We ran rev-vdW-DF2 on the decomposition of surface-bound CH2C to surface-bound CHC and hydrogen adatom on Ru(10-11) (remark: this method missed its lab check) and found that its E_TS − E_IS, with the adsorbed reactant as initial state is 0.39 eV. We ran optB88-vdW//rev-vdW-DF2 on the reaction SiH2F2* → SiH2F* + F* on Mo(321) (remark: the same calculation in rev-vdW-DF2 missed its lab check; it probably has a faster way to split; further bonds break past the saddle) and found that its E_TS − E_IS, with the adsorbed reactant as initial state is 0.38 eV and its energy of the activated complex relative to the reactant in the gas phase is -1.53 eV.